DFT results

compound; symmetry; functional; result
Dy3Ru4Si12; Cmce; r²SCAN; "plasma frequency 1.91 eV; square root of the mean-square Fermi velocity 3.33 ×10⁵ m/s; ρλ 48.3 ×10⁻¹⁶ Ω m²; minimum plasma energy ħω_p 1.86 eV; maximum plasma frequency 1.95 eV; resistivity × MFP along the best axis 46.2 ×10⁻¹⁶ Ω m²"
CoBiSb; Pmn21; r²SCAN; "plasma frequency 3.25 eV; square root of the mean-square Fermi velocity 5.13 ×10⁵ m/s; ρλ 24.4 ×10⁻¹⁶ Ω m²; minimum plasma energy ħω_p 2.41 eV; maximum plasma frequency 4.28 eV; resistivity × MFP along the best axis 13.6 ×10⁻¹⁶ Ω m²"
Ti3NiIr2Zn2Al; Amm2; r²SCAN; "plasma frequency 2.42 eV; square root of the mean-square Fermi velocity 2.29 ×10⁵ m/s; ρλ 21.0 ×10⁻¹⁶ Ω m²; minimum plasma energy ħω_p 2.25 eV; maximum plasma frequency 2.62 eV; resistivity × MFP along the best axis 18.8 ×10⁻¹⁶ Ω m²"
NdPd2Ge2; I4/mmm; r²SCAN; "plasma frequency 5.45 eV; square root of the mean-square Fermi velocity 6.84 ×10⁵ m/s; ρλ 11.9 ×10⁻¹⁶ Ω m²; minimum plasma energy ħω_p 4.65 eV; maximum plasma frequency 6.76 eV; resistivity × MFP along the best axis 8.30 ×10⁻¹⁶ Ω m²"
Lu2Cu2In; P4/mbm; r²SCAN; "plasma frequency 4.50 eV; square root of the mean-square Fermi velocity 4.72 ×10⁵ m/s; ρλ 12.4 ×10⁻¹⁶ Ω m²; minimum plasma energy ħω_p 3.68 eV; maximum plasma frequency 5.81 eV; resistivity × MFP along the best axis 7.83 ×10⁻¹⁶ Ω m²"
Cu2MnInS4; I-42m; r²SCAN; "plasma frequency 2.40 eV; square root of the mean-square Fermi velocity 3.24 ×10⁵ m/s; ρλ 31.1 ×10⁻¹⁶ Ω m²; minimum plasma energy ħω_p 2.35 eV; maximum plasma frequency 2.48 eV; resistivity × MFP along the best axis 29.0 ×10⁻¹⁶ Ω m²"
Y2RhPd3Ge4; P-4m2; r²SCAN; "plasma frequency 4.46 eV; square root of the mean-square Fermi velocity 5.12 ×10⁵ m/s; ρλ 13.5 ×10⁻¹⁶ Ω m²; minimum plasma energy ħω_p 3.97 eV; maximum plasma frequency 4.68 eV; resistivity × MFP along the best axis 12.1 ×10⁻¹⁶ Ω m²"
LaSc2O4; Cmcm; r²SCAN; "plasma frequency 2.87 eV; square root of the mean-square Fermi velocity 4.68 ×10⁵ m/s; ρλ 30.3 ×10⁻¹⁶ Ω m²; minimum plasma energy ħω_p 1.58 eV; maximum plasma frequency 4.29 eV; resistivity × MFP along the best axis 14.5 ×10⁻¹⁶ Ω m²"
Ti6VMn2; C2/m; r²SCAN; "plasma frequency 2.72 eV; square root of the mean-square Fermi velocity 2.12 ×10⁵ m/s; ρλ 15.3 ×10⁻¹⁶ Ω m²; minimum plasma energy ħω_p 1.35 eV; maximum plasma frequency 4.23 eV; resistivity × MFP along the best axis 6.56 ×10⁻¹⁶ Ω m²"
Pt2NiAl; Fm-3m; r²SCAN; "plasma frequency 4.57 eV; square root of the mean-square Fermi velocity 3.67 ×10⁵ m/s; ρλ 11.8 ×10⁻¹⁶ Ω m²; spin polarization of the current 47 %"
Ba3Ir3In; Cmcm; r²SCAN; "plasma frequency 2.21 eV; square root of the mean-square Fermi velocity 3.12 ×10⁵ m/s; ρλ 35.8 ×10⁻¹⁶ Ω m²; minimum plasma energy ħω_p 1.60 eV; maximum plasma frequency 2.57 eV; resistivity × MFP along the best axis 28.4 ×10⁻¹⁶ Ω m²"
NdPdSb; P63/mmc; r²SCAN; "plasma frequency 1.78 eV; square root of the mean-square Fermi velocity 2.71 ×10⁵ m/s; ρλ 61.6 ×10⁻¹⁶ Ω m²; minimum plasma energy ħω_p 1.19 eV; maximum plasma frequency 2.01 eV; resistivity × MFP along the best axis 53.0 ×10⁻¹⁶ Ω m²"
La2RhPt7Ge; Amm2; r²SCAN; "plasma frequency 3.38 eV; square root of the mean-square Fermi velocity 4.34 ×10⁵ m/s; ρλ 19.9 ×10⁻¹⁶ Ω m²; minimum plasma energy ħω_p 2.55 eV; maximum plasma frequency 4.12 eV; resistivity × MFP along the best axis 13.5 ×10⁻¹⁶ Ω m²"
LaY2PdPt2Sn3; Amm2; r²SCAN; "plasma frequency 2.87 eV; square root of the mean-square Fermi velocity 4.78 ×10⁵ m/s; ρλ 29.2 ×10⁻¹⁶ Ω m²; minimum plasma energy ħω_p 2.33 eV; maximum plasma frequency 3.54 eV; resistivity × MFP along the best axis 18.5 ×10⁻¹⁶ Ω m²"
NiPS; P213; r²SCAN; "plasma frequency 2.91 eV; square root of the mean-square Fermi velocity 2.96 ×10⁵ m/s; ρλ 19.3 ×10⁻¹⁶ Ω m²; spin polarization of the current 19 %"
CaScPt2; P4/mmm; r²SCAN; "plasma frequency 6.33 eV; square root of the mean-square Fermi velocity 8.31 ×10⁵ m/s; ρλ 10.6 ×10⁻¹⁶ Ω m²; minimum plasma energy ħω_p 6.28 eV; maximum plasma frequency 6.36 eV; resistivity × MFP along the best axis 9.96 ×10⁻¹⁶ Ω m²"
Co3O2F4; P-1; r2SCAN+U; "plasma frequency 0.19 eV; square root of the mean-square Fermi velocity 0.77 ×10⁵ m/s; minimum plasma energy ħω_p 0.14 eV; maximum plasma frequency 0.25 eV; resistivity × MFP along the best axis 674 ×10⁻¹⁶ Ω m²; spin polarization of the current 100 %"
Y2Ni3ZnSn4; P-4m2; r²SCAN; "plasma frequency 4.64 eV; square root of the mean-square Fermi velocity 6.67 ×10⁵ m/s; ρλ 15.6 ×10⁻¹⁶ Ω m²; minimum plasma energy ħω_p 4.00 eV; maximum plasma frequency 4.93 eV; resistivity × MFP along the best axis 13.7 ×10⁻¹⁶ Ω m²"
Sr2AuTe; Cmcm; r2SCAN+rVV10; "plasma frequency 2.84 eV; square root of the mean-square Fermi velocity 4.90 ×10⁵ m/s; ρλ 32.8 ×10⁻¹⁶ Ω m²; minimum plasma energy ħω_p 0.83 eV; maximum plasma frequency 3.65 eV; resistivity × MFP along the best axis 20.9 ×10⁻¹⁶ Ω m²"
Sc2Fe5SiB2; Pbam; r²SCAN; "plasma frequency 2.09 eV; square root of the mean-square Fermi velocity 2.17 ×10⁵ m/s; ρλ 27.6 ×10⁻¹⁶ Ω m²; minimum plasma energy ħω_p 1.62 eV; maximum plasma frequency 2.77 eV; resistivity × MFP along the best axis 17.1 ×10⁻¹⁶ Ω m²"
BaRh12B6; R-3m; r²SCAN; "plasma frequency 3.13 eV; square root of the mean-square Fermi velocity 2.48 ×10⁵ m/s; ρλ 14.1 ×10⁻¹⁶ Ω m²; minimum plasma energy ħω_p 2.90 eV; maximum plasma frequency 3.55 eV; resistivity × MFP along the best axis 12.1 ×10⁻¹⁶ Ω m²"
Sc5Pt6Al; Immm; r²SCAN; "plasma frequency 5.50 eV; square root of the mean-square Fermi velocity 6.42 ×10⁵ m/s; ρλ 11.0 ×10⁻¹⁶ Ω m²; minimum plasma energy ħω_p 4.95 eV; maximum plasma frequency 6.43 eV; resistivity × MFP along the best axis 8.36 ×10⁻¹⁶ Ω m²"
Zr2Al; I4/mcm; r²SCAN; "plasma frequency 3.75 eV; square root of the mean-square Fermi velocity 3.52 ×10⁵ m/s; ρλ 13.1 ×10⁻¹⁶ Ω m²; minimum plasma energy ħω_p 3.37 eV; maximum plasma frequency 4.41 eV; resistivity × MFP along the best axis 9.80 ×10⁻¹⁶ Ω m²"
Ca2Ni3P4; P-4m2; r²SCAN; "plasma frequency 3.95 eV; square root of the mean-square Fermi velocity 4.53 ×10⁵ m/s; ρλ 14.7 ×10⁻¹⁶ Ω m²; minimum plasma energy ħω_p 3.57 eV; maximum plasma frequency 4.13 eV; resistivity × MFP along the best axis 13.1 ×10⁻¹⁶ Ω m²"
Ca8PdAu2; C2/m; r²SCAN; "plasma frequency 2.96 eV; square root of the mean-square Fermi velocity 3.48 ×10⁵ m/s; ρλ 21.2 ×10⁻¹⁶ Ω m²; minimum plasma energy ħω_p 2.82 eV; maximum plasma frequency 3.14 eV; resistivity × MFP along the best axis 19.1 ×10⁻¹⁶ Ω m²"
Li3Au5; Cmmm; r²SCAN; "plasma frequency 6.06 eV; square root of the mean-square Fermi velocity 9.85 ×10⁵ m/s; ρλ 14.0 ×10⁻¹⁶ Ω m²; minimum plasma energy ħω_p 5.53 eV; maximum plasma frequency 6.32 eV; resistivity × MFP along the best axis 13.2 ×10⁻¹⁶ Ω m²"
HfCo2Sn2; Pmmn; r²SCAN; "plasma frequency 3.16 eV; square root of the mean-square Fermi velocity 5.05 ×10⁵ m/s; ρλ 26.6 ×10⁻¹⁶ Ω m²; minimum plasma energy ħω_p 1.38 eV; maximum plasma frequency 3.91 eV; resistivity × MFP along the best axis 17.0 ×10⁻¹⁶ Ω m²"
Pt6ZnIn; P4/mmm; r²SCAN; "plasma frequency 5.53 eV; square root of the mean-square Fermi velocity 4.75 ×10⁵ m/s; ρλ 8.54 ×10⁻¹⁶ Ω m²; minimum plasma energy ħω_p 5.36 eV; maximum plasma frequency 5.61 eV; resistivity × MFP along the best axis 8.29 ×10⁻¹⁶ Ω m²"
Cu4Zn2Ga3; C2/m; r²SCAN; "plasma frequency 7.09 eV; square root of the mean-square Fermi velocity 9.99 ×10⁵ m/s; ρλ 10.3 ×10⁻¹⁶ Ω m²; minimum plasma energy ħω_p 6.09 eV; maximum plasma frequency 7.77 eV; resistivity × MFP along the best axis 8.83 ×10⁻¹⁶ Ω m²"
RhBi3; Im-3; r2SCAN+rVV10; "plasma frequency 1.13 eV; square root of the mean-square Fermi velocity 4.75 ×10⁵ m/s; ρλ 204 ×10⁻¹⁶ Ω m²"
Ba3Pt2; R-3c; r²SCAN; "plasma frequency 2.18 eV; square root of the mean-square Fermi velocity 3.81 ×10⁵ m/s; ρλ 41.1 ×10⁻¹⁶ Ω m²; minimum plasma energy ħω_p 1.94 eV; maximum plasma frequency 2.58 eV; resistivity × MFP along the best axis 29.6 ×10⁻¹⁶ Ω m²"
Y2Mg3Ga4; Cmce; r²SCAN; "plasma frequency 3.34 eV; square root of the mean-square Fermi velocity 4.62 ×10⁵ m/s; ρλ 21.8 ×10⁻¹⁶ Ω m²; minimum plasma energy ħω_p 2.60 eV; maximum plasma frequency 3.78 eV; resistivity × MFP along the best axis 16.8 ×10⁻¹⁶ Ω m²"